Computed values

With DFT (r2SCAN), we obtain for the (100) inverse spinel CuGa2O4 surface (space group Imma) (terminated by half a plane of CuO2 over Ga2O2) an empty surface states below conduction bottom of 0.68 eV and a tensile surface stress averaged over directions of 1.4 N/m.
With r2SCAN+rVV10 with HSE06 band edges, we obtain for the point defect Br_Se in BaB2Se4 (space group Cccm) (Wyckoff 8l, (x, y, z) = (0.25, 0.89, 0), allowed chemical potentials minimizing the defect's ΔHf) a formation energy with Fermi level at valence band top (charge +1) of 0.51 eV, a formation energy with Fermi level at valence band top (charge 0) of 2.50 eV and a formation energy with Fermi level at valence band top (charge -1) of 5.52 eV.
Calculations on the point defect V_S in Zn2OS (space group I-42d) with r2SCAN with HSE06 band edges (remark: further charges may be stable) yield a zero phonon line (hole capture at charge 0) of 1.62 eV, a relaxation energy (hole capture at charge 0) of 1.04 eV, a mean phonon energy (hole capture at charge 0) of 21 meV, a lower bound on the Huang Rhys factor (hole capture at charge 0) of 49.0, a classical barrier to nonradiative capture (hole capture at charge 0) of 0.08 eV and an emission peak if radiative (hole capture at charge 0) of 0.59 eV.
Calculations on the (10-10) Ba6PdCu surface (space group P-31c) (terminated by Ba4Cu over Ba4Pd2) with DFT (r2SCAN) yield a tensile surface stress averaged over directions of 0.2 N/m.
With r2SCAN with HSE06 band edges, we obtain for the point defect H_i in Hg2Ge2AsP3 (space group C2) (under the most favorable growth conditions for the defect) a formation energy with Fermi level in mid gap of 1.00 eV.
Calculations on the neutral point defect V_Rh in Ti3RhN (space group Cmcm) (Rh-rich regime) with DFT (r2SCAN) yield a formation energy of 3.40 eV.
With DFT (r2SCAN), we obtain for the neutral point defect V_Sr in orthorhombic Sr2Ge (space group Pnma) (Wyckoff position 4c at (0.02, 0.25, 0.17), Sr-rich limit) a formation energy of 2.30 eV.
With DFT (r2SCAN), we obtain for the (0001) EuMn2As2 surface (space group P-3m1) (terminated by Mn over As and Eu) a mean surface energy of 1.06 J/m² and a mean tensile surface stress averaged over directions of -0.2 N/m.
Calculations on interstitial H in LiNbO2 (space group P63/mmc) (in the growth that favours it most) with r2SCAN with HSE06 band edges yield a formation energy with Fermi level in mid gap of 2.97 eV.
With r2SCAN with HSE06 band edges, we obtain for the point defect Ca_Hf in distorted perovskite CaHfS3 (remark: further charges may be stable) a unpaired electrons (charge 0) of 0.00, a unpaired electrons (charge -1) of 1 and a unpaired electrons (charge -2) of 0.00.
With r2SCAN+rVV10, we obtain for anti-Ruddlesden-Popper Sr4P2O (space group I4/mmm) an energy above hull of 0.0 meV/atom, a cohesive energy of 4.34 eV/atom and a density of 3.90 g/cm³.
Calculations on the (110) CoSbS surface (space group P213) (terminated by half a plane of S over Co) with DFT (r2SCAN) yield a surface energy of 1.26 J/m2.
With hybrid DFT (HSE06), we obtain for the (C_O + Zr_In) complex in bixbyite In2O3 a binding energy (positive if they attract) (C_O(+2) + Zr_In(+1) + 3 e⁻ → C_O–Zr_In(0)) of -0.25 eV.
With hybrid DFT (HSE06), we obtain for the point defect C_O in Sc2(SeO3)3 (space group P63/m) (12i site at (0.17, 0.75, 0.58)) (remark: further charges may be stable) a transition level above valence band (0/-2) of 3.94 eV and a transition level below conduction band (0/-2) of 1.77 eV.
With r2SCAN+rVV10 with HSE06 band edges, we obtain for the point defect Al_Zr in Ba2ZrS4 (space group I4/mmm) (remark: The perfect crystal gains by a distortion that a defect or a carrier set off in another calculation, so it is probably unstable at 0 K, and these numbers are for the undistorted form) a transition level above valence band (0/-1) of 0.43 eV and a transition level below conduction band (0/-1) of 0.93 eV.
Calculations on the point defect Li_Mg in huntite CaMg3(CO3)4 (under the most favorable growth conditions for the defect) with r2SCAN with HSE06 band edges yield a formation energy with Fermi level at valence band top (charge 0) of 0.97 eV and a formation energy with Fermi level at valence band top (charge -1) of 2.98 eV.
With r2SCAN with HSE06 band edges, we obtain for Mg on Tb's site in LiTbSe2 (space group R-3m) (remark: 4f levels left out) a transition level above valence band (+1/0) of 0.07 eV, a transition level below conduction band (+1/0) of 2.24 eV, a transition level above valence band (0/-1) of 0.16 eV and a transition level below conduction band (0/-1) of 2.15 eV.
With DFT (r2SCAN), we obtain for the (10-11) surface of K2SrNb6Cl18 (space group R-3) (ending in Cl over Sr, from the bulk band edges) an ionization energy of 5.23 eV.
Calculations on the (100) surface of Ge4SiS6 (space group Cc) (ending in S over Ge and, on the other side, ending in GeS over S) with r2SCAN+rVV10 yield a mean surface energy of 0.15 J/m² and a mean tensile surface stress averaged over directions of 0.1 N/m.
Calculations on the (010) alpha-NaSbS2 surface (terminated by Na over Sb) with DFT (r2SCAN) yield a tensile surface stress averaged over directions of 0.2 N/m.
With hybrid DFT (HSE06), we obtain for the (20-1) Ag2In2Te3S surface (space group C2) (terminated by Te over In, from the bulk band edges) an electron affinity of 4.51 eV.
Calculations on the (001) V4As3 surface (space group C2/m) (terminated by half a plane of V over As) with DFT (r2SCAN) yield a mean surface energy of 1.45 J/m² and a mean tensile surface stress averaged over directions of 0.0 N/m.
With hybrid DFT (HSE06), we obtain for the point defect Si_B in ScIn(BO3)2 (space group R-3) a transition level above valence band (+1/-1) of 4.68 eV and a transition level below conduction band (+1/-1) of 1.30 eV.
Calculations on the (100) oP10-FeB4 surface (terminated by Fe over B and, on the other side, terminated by B over 2 B) with DFT (r2SCAN) yield a mean surface energy of 2.36 J/m² and a mean tensile surface stress averaged over directions of 2.7 N/m.